## BeZnGe₂As₄ in I-42m, No. 121
r²SCAN results
one-dimensional rms displacement of Be atoms at 0 K: 0.067 angstrom
one-dimensional rms displacement of Zn atoms at 0 K: 0.045 angstrom
one-dimensional rms displacement of Ge atoms at 0 K: 0.040 angstrom
one-dimensional rms displacement of As atoms at 0 K: 0.040 angstrom

## scandium hafnium nitride Sc₃Hf₅N₈ in R-3m, No. 166
r²SCAN results
one-dimensional rms displacement of Sc atoms at 0 K: 0.038 angstrom
one-dimensional rms displacement of Hf atoms at 0 K: 0.027 angstrom
one-dimensional rms displacement of N atoms at 0 K: 0.050 angstrom

## FeSb₂ (iron diantimonide) in Pnnm, No. 58
r²SCAN results
one-dimensional rms displacement of Fe atoms at 0 K: 0.040 angstrom
one-dimensional rms displacement of Sb atoms at 0 K: 0.035 angstrom

## Zn2SiF8 in C2/m
r²SCAN results
one-dimensional rms displacement of Zn atoms at 0 K: 0.044 angstrom
one-dimensional rms displacement of Si atoms at 0 K: 0.042 angstrom
one-dimensional rms displacement of F atoms at 0 K: 0.060 angstrom

## L12 Ni₃Cu
r²SCAN results
one-dimensional rms displacement of Ni atoms at 0 K: 0.040 angstrom
one-dimensional rms displacement of Cu atoms at 0 K: 0.038 angstrom

## La₃WO₆Cl₃ in P6₃/m, No. 176
r²SCAN results
one-dimensional rms displacement of La atoms at 0 K: 0.034 angstrom
one-dimensional rms displacement of W atoms at 0 K: 0.026 angstrom
one-dimensional rms displacement of O atoms at 0 K: 0.055 angstrom
one-dimensional rms displacement of Cl atoms at 0 K: 0.054 angstrom

## PdP2 in Pa-3
r²SCAN results
one-dimensional rms displacement of Pd atoms at 0 K: 0.031 angstrom
one-dimensional rms displacement of P atoms at 0 K: 0.043 angstrom

## Ba₃Te₂O₉ in P6₃/mmc, No. 194
r²SCAN results
one-dimensional rms displacement of Ba atoms at 0 K: 0.039 angstrom
one-dimensional rms displacement of Te atoms at 0 K: 0.031 angstrom
one-dimensional rms displacement of O atoms at 0 K: 0.060 angstrom

## potassium lithium selenide KLiSe in P4/nmm, No. 129
r²SCAN results
one-dimensional rms displacement of K atoms at 0 K: 0.064 angstrom
one-dimensional rms displacement of Li atoms at 0 K: 0.093 angstrom
one-dimensional rms displacement of Se atoms at 0 K: 0.047 angstrom

## Ge₃P₄ in P-43m, No. 215
r²SCAN results
one-dimensional rms displacement of Ge atoms at 0 K: 0.041 angstrom
one-dimensional rms displacement of P atoms at 0 K: 0.050 angstrom

## BaIrF₆ (barium hexafluoroiridate(IV)) in R-3, No. 148
r²SCAN results
one-dimensional rms displacement of Ba atoms at 0 K: 0.039 angstrom
one-dimensional rms displacement of Ir atoms at 0 K: 0.031 angstrom
one-dimensional rms displacement of F atoms at 0 K: 0.065 angstrom

## SrCa(O₂)₂ in C2, No. 5
r²SCAN results
one-dimensional rms displacement of Sr atoms at 0 K: 0.039 angstrom
one-dimensional rms displacement of Ca atoms at 0 K: 0.047 angstrom
one-dimensional rms displacement of O atoms at 0 K: 0.062 angstrom

## Cs₂SiSe₄ in C2/m, No. 12
r2SCAN+rVV10 results
one-dimensional rms displacement of Cs atoms at 0 K: 0.051 angstrom
one-dimensional rms displacement of Si atoms at 0 K: 0.052 angstrom
one-dimensional rms displacement of Se atoms at 0 K: 0.051 angstrom

## calcium indium fluoride CaInF₅ in C2/c, No. 15
r²SCAN results
one-dimensional rms displacement of Ca atoms at 0 K: 0.049 angstrom
one-dimensional rms displacement of In atoms at 0 K: 0.035 angstrom
one-dimensional rms displacement of F atoms at 0 K: 0.075 angstrom

## lutetium iridium oxide Lu₆IrO₁₂ in R-3, No. 148
r²SCAN results
one-dimensional rms displacement of Lu atoms at 0 K: 0.030 angstrom
one-dimensional rms displacement of Ir atoms at 0 K: 0.025 angstrom
one-dimensional rms displacement of O atoms at 0 K: 0.054 angstrom

## CaSmCuO₃Cl in P4/nmm, No. 129
r²SCAN results
one-dimensional rms displacement of Ca atoms at 0 K: 0.051 angstrom
one-dimensional rms displacement of Sm atoms at 0 K: 0.032 angstrom
one-dimensional rms displacement of Cu atoms at 0 K: 0.039 angstrom
one-dimensional rms displacement of O atoms at 0 K: 0.059 angstrom
one-dimensional rms displacement of Cl atoms at 0 K: 0.059 angstrom

## Ga2Se5 in I4/m
r2SCAN+rVV10 results
one-dimensional rms displacement of Ga atoms at 0 K: 0.045 angstrom
one-dimensional rms displacement of Se atoms at 0 K: 0.044 angstrom

## palladium indium oxide Pd₂In₂O₇ in Fd-3m, No. 227
r²SCAN results
one-dimensional rms displacement of Pd atoms at 0 K: 0.027 angstrom
one-dimensional rms displacement of In atoms at 0 K: 0.034 angstrom
one-dimensional rms displacement of O atoms at 0 K: 0.051 angstrom

## C4H8CuF2N2O2 in P21/c
r2SCAN+rVV10 results
one-dimensional rms displacement of N atoms at 0 K: 0.073 angstrom
one-dimensional rms displacement of H atoms at 0 K: 0.138 angstrom
one-dimensional rms displacement of Cu atoms at 0 K: 0.049 angstrom
one-dimensional rms displacement of C atoms at 0 K: 0.074 angstrom
one-dimensional rms displacement of O atoms at 0 K: 0.069 angstrom
one-dimensional rms displacement of F atoms at 0 K: 0.073 angstrom

## vanadium molybdenum oxide VMoO₂ in Pc, No. 7
r2SCAN+U results
one-dimensional rms displacement of V atoms at 0 K: 0.039 angstrom
one-dimensional rms displacement of Mo atoms at 0 K: 0.037 angstrom
one-dimensional rms displacement of O atoms at 0 K: 0.052 angstrom

## MgPtTeO₆ in P4₂nm, No. 102
r²SCAN results
one-dimensional rms displacement of Mg atoms at 0 K: 0.047 angstrom
one-dimensional rms displacement of Pt atoms at 0 K: 0.024 angstrom
one-dimensional rms displacement of Te atoms at 0 K: 0.026 angstrom
one-dimensional rms displacement of O atoms at 0 K: 0.053 angstrom

## barium hafnium oxide Ba₂HfO₄ in I4/mmm, No. 139
r²SCAN results
one-dimensional rms displacement of Ba atoms at 0 K: 0.037 angstrom
one-dimensional rms displacement of Hf atoms at 0 K: 0.027 angstrom
one-dimensional rms displacement of O atoms at 0 K: 0.064 angstrom

## Sr₆ScAl(BO₃)₆ in R-3, No. 148
r²SCAN results
one-dimensional rms displacement of Sr atoms at 0 K: 0.040 angstrom
one-dimensional rms displacement of Sc atoms at 0 K: 0.041 angstrom
one-dimensional rms displacement of Al atoms at 0 K: 0.043 angstrom
one-dimensional rms displacement of B atoms at 0 K: 0.052 angstrom
one-dimensional rms displacement of O atoms at 0 K: 0.057 angstrom

## magnesium zinc fluoride MgZnF₄ in Pnc2, No. 30
r²SCAN results
one-dimensional rms displacement of Mg atoms at 0 K: 0.050 angstrom
one-dimensional rms displacement of Zn atoms at 0 K: 0.042 angstrom
one-dimensional rms displacement of F atoms at 0 K: 0.060 angstrom